BaAuGa2, film, in (001) orientation,, thickness ≈ 14 Å, indices referred to the ordered cell, Al substituted for the outermost Ga by GGA-PBEsol -> mean distance to the closest neighbouring atom 2.779 Å, geometric thickness (center to center of the outermost atoms) 13.09 Å, substituent–host nearest-neighbor distance in the film 2.553 Å
monoclinic PtSn2 (P2_1/c), (001) face, 12.0 Å slab by r²SCAN -> mean distance to the closest neighbouring atom 2.639 Å, z_max − z_min of the slab's atomic positions 9.351 Å, shortest nearest-neighbor distance 2.622 Å
tetragonal Au4Al (I4/m), (110) face, 10.2 Å slab by r²SCAN -> mean distance to the closest neighbouring atom 2.616 Å, z_max − z_min of the slab's atomic positions 8.703 Å, shortest nearest-neighbor distance 2.592 Å
rhombohedral Rh3In4 (R-3m), (0001) face, 14.5 Å slab by r²SCAN -> mean distance to the closest neighbouring atom 2.727 Å, z_max − z_min of the slab's atomic positions 12.82 Å, shortest nearest-neighbor distance 2.694 Å
monoclinic BaCuBSe3 (C2/m), (001) face, 7.1 Å slab by HSE06 -> mean distance to the closest neighbouring atom 2.222 Å, z_max − z_min of the slab's atomic positions 4.526 Å, shortest nearest-neighbor distance 1.944 Å
hexagonal MnBr2 (manganese bromide) (P6_3mc), two-dimensional crystal, 1-layer-thick film by rev-vdW-DF2 -> mean distance to the closest neighbouring atom 2.683 Å, geometric thickness (center to center of the outermost atoms) 3.039 Å, a 3.830 Å
monoclinic NbW4Mo (C2/m), (100) face, 15.5 Å slab by r²SCAN -> mean distance to the closest neighbouring atom 2.662 Å, z_max − z_min of the slab's atomic positions 13.97 Å, shortest nearest-neighbor distance 2.536 Å
AlP3, film, in (10-11) orientation,, thickness ~10 Å, Ga replacing the outermost Al atoms by GGA-PBEsol -> mean distance to the closest neighbouring atom 2.274 Å, geometric thickness (center to center of the outermost atoms) 7.485 Å, substituent–host nearest-neighbor distance in the film 2.449 Å
rhombohedral Ti3CrN4 (R-3m), (11-20) face, 5.9 Å slab by GGA-PBEsol (remark: doubtful) -> mean distance to the closest neighbouring atom 1.957 Å, z_max − z_min of the slab's atomic positions 4.422 Å, shortest nearest-neighbor distance 1.883 Å
hexagonal PtAg5 (P-62m), (10-10) face, 17.0 Å slab by r²SCAN -> mean distance to the closest neighbouring atom 2.809 Å, z_max − z_min of the slab's atomic positions 15.65 Å, shortest nearest-neighbor distance 2.776 Å
CaNi2In2 (C2/m), (010) surface, 7.9 Å film by r²SCAN -> mean distance to the closest neighbouring atom 2.541 Å, z_max − z_min of the slab's atomic positions 6.179 Å, shortest nearest-neighbor distance 2.311 Å
AgSn5 (Cmmm), (100) surface, 10.0 Å film by r²SCAN -> mean distance to the closest neighbouring atom 2.960 Å, z_max − z_min of the slab's atomic positions 8.259 Å, shortest nearest-neighbor distance 2.878 Å
orthorhombic CaO2 (calcium peroxide) (Immm), (001) face, 9.1 Å slab by HSE06 -> mean distance to the closest neighbouring atom 1.762 Å, z_max − z_min of the slab's atomic positions 6.891 Å, shortest nearest-neighbor distance 1.465 Å
rhombohedral TiZn6 (R-3m), (0001) face, 6.9 Å slab by r²SCAN -> mean distance to the closest neighbouring atom 2.479 Å, z_max − z_min of the slab's atomic positions 5.107 Å, shortest nearest-neighbor distance 2.424 Å
SrInBF6 (P1), sheet, 2 layers by rVV10 -> mean distance to the closest neighbouring atom 1.813 Å, geometric thickness (center to center of the outermost atoms) 11.67 Å, average interlayer spacing 7.078 Å
orthorhombic ZrInSn (Cmcm), (001) face, 10.4 Å slab by r²SCAN -> mean distance to the closest neighbouring atom 2.965 Å, z_max − z_min of the slab's atomic positions 8.683 Å, shortest nearest-neighbor distance 2.913 Å
orthorhombic Zr3RuO (Cmcm), (110) face, 6.3 Å slab by GGA-PBEsol -> mean distance to the closest neighbouring atom 2.289 Å, z_max − z_min of the slab's atomic positions 5.154 Å, shortest nearest-neighbor distance 2.123 Å
TaB2 (I41/amd), (100) surface, 9.5 Å film by r²SCAN -> mean distance to the closest neighbouring atom 1.974 Å, z_max − z_min of the slab's atomic positions 8.058 Å, shortest nearest-neighbor distance 1.757 Å
FeB-type zirconium monogermanide, (001) face, 8.1 Å slab by r²SCAN -> mean distance to the closest neighbouring atom 2.723 Å, z_max − z_min of the slab's atomic positions 6.433 Å, shortest nearest-neighbor distance 2.672 Å
cubic LiNi2Si (Fm-3m), (110) face, 7.7 Å slab by r²SCAN -> mean distance to the closest neighbouring atom 2.324 Å, z_max − z_min of the slab's atomic positions 7.153 Å, shortest nearest-neighbor distance 2.267 Å
Nb2WCN2 (P-6m2), (11-20) surface, 5.9 Å film by r²SCAN -> mean distance to the closest neighbouring atom 2.094 Å, z_max − z_min of the slab's atomic positions 4.321 Å, shortest nearest-neighbor distance 1.989 Å
tetragonal VMo4Ir5 (P4/mmm), (101) face, 10.8 Å slab by r²SCAN -> mean distance to the closest neighbouring atom 2.617 Å, z_max − z_min of the slab's atomic positions 10.14 Å, shortest nearest-neighbor distance 2.503 Å
paramontroseite vanadium dioxide, (100) face, 18.5 Å slab by r²SCAN -> mean distance to the closest neighbouring atom 1.829 Å, z_max − z_min of the slab's atomic positions 18.07 Å, shortest nearest-neighbor distance 1.744 Å
triclinic LuMoO4Cl (P-1), (001) face, 13.0 Å slab by HSE06 -> mean distance to the closest neighbouring atom 1.927 Å, z_max − z_min of the slab's atomic positions 14.95 Å, shortest nearest-neighbor distance 1.737 Å